[PBEsol on HSE06 geometries] wurtzite AlN, Ti_Al–Ge_Al, charge -1, spin 1/2, about Cs symmetry, nucleus: Al with 4 N at 1.83 to 1.91 Å, 3.29 Å from the atom with the most spin, mean of 2 alike (remark: the isotropic part lacks core polarization): isotropic ²⁷Al hyperfine coupling a = 8.93 MHz, axial ²⁷Al hyperfine coupling b (A∥ = a + 2b) = 0.73 MHz
[DFT-HSE06] alpha-Al2O3 (space group R-3c), C on Al's site next to Mg on Al's site, charge +2, spin 1, about C1 symmetry, nucleus: Al with 6 O at 1.79 to 2.01 Å, 3.3 Å from the atom with the most spin (remark: the isotropic part lacks core polarization): isotropic ²⁷Al hyperfine coupling a = -13.8 MHz, axial ²⁷Al hyperfine coupling b (A∥ = a + 2b) = 0.63 MHz